Computed values

## diamond-cubic Ge in Fd-3m, Cu on Ge's site, net spin 2 μB at charge -1 and 1 μB at charge -2
HISS results
remark: the spin is unsure
generalized coordinate change ΔQ, charge states -1/-2: 2.33 amu^½ Å
largest shift in atomic position between the relaxed -1 and -2 charge states: 0.09 Å

## β-silicon nitride in P6<sub>3</sub>/m, S<sub>N</sub> center, on the N site with 3 Si neighbours at a mean 1.74 Å, net spin 1 μB at charge -2 and 0 μB at charge -3, in a metastable form at charge -2
HISS results
remark: it has rearranged away from the named sites; one charge is never the lowest (negative U)
generalized coordinate change ΔQ, charge states -2/-3: 4.33 amu^½ Å
largest shift in atomic position between the relaxed -2 and -3 charge states: 0.58 Å

## alpha-Al2O3 in R-3c, Ca on Al's site, net spin 3 μB at charge +2 and 2 μB at charge +1
DD-r2SCAN results
remark: the spin is unsure
generalized coordinate change ΔQ, charge states +2/+1: 2.43 amu^½ Å
largest shift in atomic position between the relaxed +2 and +1 charge states: 0.20 Å

## Si (silicon), H<sub>i</sub>-Ag<sub>Si</sub>, net spin 1 μB at charge +1 and 2 μB at charge 0
DFT-r2SCAN results
remark: the spin is unsure
generalized coordinate change ΔQ, charge states +1/0: 1.81 amu^½ Å
largest shift in atomic position between the relaxed +1 and 0 charge states: 0.12 Å

## alpha-quartz silica, Mg<sub>Si</sub> center, net spin 1 μB at charge +1 and 0 μB at charge 0
DD-r2SCAN results
remark: it has rearranged away from the named sites; the same atoms are lower as another defect
generalized coordinate change ΔQ, charge states +1/0: 3.46 amu^½ Å
largest shift in atomic position between the relaxed +1 and 0 charge states: 0.41 Å

## bixbyite indium oxide, O<sub>i</sub> center, net spin 1 μB at charge +1 and 0 μB at charge 0
DFT-r2SCAN results
generalized coordinate change ΔQ, charge states +1/0: 2.46 amu^½ Å
largest shift in atomic position between the relaxed +1 and 0 charge states: 0.18 Å

## monoclinic hafnium oxide, N<sub>O</sub> center, on the O site with 3 Hf neighbours at a mean 2.08 Å, net spin 1 μB at charge +4 and 0 μB at charge +3, in a metastable form at charge +3
DFT-r2SCAN results
remark: it has rearranged away from the named sites; one charge is never the lowest (negative U)
generalized coordinate change ΔQ, charge states +4/+3: 3.39 amu^½ Å
largest shift in atomic position between the relaxed +4 and +3 charge states: 0.32 Å

## 4H-SiC in P63mc, S on C's site, on the hexagonal site of C, net spin 1 μB at charge +1 and 0 μB at charge 0
DFT-r2SCAN results
generalized coordinate change ΔQ, charge states +1/0: 1.14 amu^½ Å
largest shift in atomic position between the relaxed +1 and 0 charge states: 0.17 Å

## GaN (gallium nitride), Ga<sub>N</sub> center, net spin 1 μB at charge +3 and 2 μB at charge +2, in a metastable form at charge +2
DFT-r2SCAN results
remark: one charge is never the lowest (negative U)
generalized coordinate change ΔQ, charge states +3/+2: 10.97 amu^½ Å
largest shift in atomic position between the relaxed +3 and +2 charge states: 1.21 Å

## dangling bond on a Si atom back-bonded to three O atoms near the interface between nitrided SiO<sub>2</sub> and Si(110), 6.1 Å into the amorphous SiO2 from interface 1
DFT-HSE06 results
remark: one site in one model; this method missed its lab check
offset ΔQ of the potential energy minima in the configuration coordinate diagram, +1/0: 3.6 amu^½ Å

## monoclinic gallium oxide, C<sub>O</sub> center, on the O site with 3 Ga neighbours at a mean 1.91 Å, net spin 0 μB at charge +4 and 1 μB at charge +3, in a metastable form at charge +4
DFT-r2SCAN results
remark: it has rearranged away from the named sites; one charge is never the lowest (negative U); an unsure charge correction
generalized coordinate change ΔQ, charge states +4/+3: 2.93 amu^½ Å
largest shift in atomic position between the relaxed +4 and +3 charge states: 0.19 Å

## AlN (aluminum nitride), C<sub>i</sub> center, net spin 2 μB at charge 0 and 1 μB at charge -1, in a metastable form at charge 0
DFT-r2SCAN results
remark: the spin is unsure
generalized coordinate change ΔQ, charge states 0/-1: 1.84 amu^½ Å
largest shift in atomic position between the relaxed 0 and -1 charge states: 0.28 Å